First-principles data

When HfZrTi2S8 (space group P1) is calculated with PW91 (remark: doubtful: it includes the strain energy of another functional's geometry), the excess enthalpy over a mechanical mixture of Pc HfTiS4 and Pc ZrTiS4 is -0.003 meV per atom.